Mg2Cd3SeSTe3 [C2221] by HSE06 hybrid DFT => calculated band gap 2.03 eV
Ir2HfSc [P4/mmm] by HSE06 hybrid DFT => calculated band gap 0.00 eV
Al3AgTi2 [P3m1], (11-20) facet, 8.7 Å thick by rMS-RPBEl => calculated band gap 0.00 eV
Sc6S5 [C2/m], (110) facet, 10.3 Å thick by HSE06 hybrid DFT => calculated band gap 0.00 eV
Cu3Au-type Ir3V, (311) facet, 3.4 Å thick by HSE12s => calculated band gap 0.00 eV
Pt4WMo [P6/mmm] by r2SCAN meta-GGA => calculated band gap 0.00 eV
CuMn2As2O8 [P-1] by r²SCAN+rVV10 (remark: doubtful: the gap is so narrow that the bands may be crossed or inverted) => calculated band gap 0.04 eV
NbTa3Ba5O15 [P3m1] by HSE06 hybrid DFT => calculated band gap 4.54 eV
SnHfS4 [P2_1/m], 2D slab, number of layers: 2 by HSE06+D3 => calculated band gap 2.19 eV
Nb11Ta [Immm] by vdW-DF2 => calculated band gap 0.00 eV
NbPdZn2, (110) film, about 8 Å thick (on the ordered crystal's own axes), with Ti for the outermost Nb by HSE06 hybrid DFT => calculated band gap 0.00 eV
face-centered cubic Pt, (111) facet, 9.0 Å thick by HSE06 hybrid DFT => calculated band gap 0.00 eV; vs expt.: bulk Pt (Fm-3m): band gap 0 eV (a metal, no gap)